First-principles data

Calculations on Hg4Se2STe (Amm2) with r²SCAN+D3(BJ)-ATM yield an energy of mixing from Hg4S3Te and Hg4Se3Te in the Amm2 structure of 4.517 meV/atom.